We ran r²SCAN on IrS₃Y (Pnma) and found that its magnetic moment per atom is 0.0 Bohr magnetons per atom.

We ran r²SCAN on VN (P-62m) and found that its magnetic moment per atom is 0.0 Bohr magnetons per atom.

We ran r²SCAN on IrO₆YZr (Pbca) and found that its magnetic moment per atom is 0.0 Bohr magnetons per atom.

When C₄Mn₃Mo₉ (P6₃/mmc) is calculated with r²SCAN, the magnetic moment per atom is 0.0 Bohr magnetons per atom.

When Bi₁₂FeRh₃ (R3̄) is calculated with DFT-LDA, the magnetic moment per atom is 0.0 Bohr magnetons per atom.

When AlCu₂NiSe₄ (I4̄) is calculated with r²SCAN, the magnetic moment per atom is 0.0 Bohr magnetons per atom.

We ran r2SCAN+U on Mn₂NiO₆W (R3) and found that its magnetic moment per atom is 0.0 Bohr magnetons per atom.

We ran r²SCAN on Ru₃Tc (P6₃/mmc) and found that its magnetic moment per atom is 0.0 Bohr magnetons per atom.

When O₃Pt₂ (Cccm) is calculated with r²SCAN, the magnetic moment per atom is 0.0 Bohr magnetons per atom.

When CrLi₂NbO₈V₂ (C2/c) is calculated with r2SCAN+U (remark: the magnetic order is undecided), the magnetic moment per atom is 0.1 Bohr magnetons per atom.

We ran HSE on MgSe₄Zn₃ (I4̄2m) and found that its magnetic moment per atom is 0.0 Bohr magnetons per atom.

When Mg2ZrO3 (P21/m) is calculated with r²SCAN, the magnetic moment per atom is 0.0 Bohr magnetons per atom.

When Al4SiC2 (Pm) is calculated with r²SCAN, the magnetic moment per atom is 0.0 Bohr magnetons per atom.

We ran r2SCAN+rVV10 on BiCdNa (Pnma) and found that its magnetic moment per atom is 0.0 Bohr magnetons per atom.

When FeSi₃ (C2/c) is calculated with r²SCAN (remark: the magnetic order is undecided), the magnetic moment per atom is 0.0 Bohr magnetons per atom.

We ran r²SCAN on Al₂Si₂Zn (P4/mmm) and found that its magnetic moment per atom is 0.0 Bohr magnetons per atom.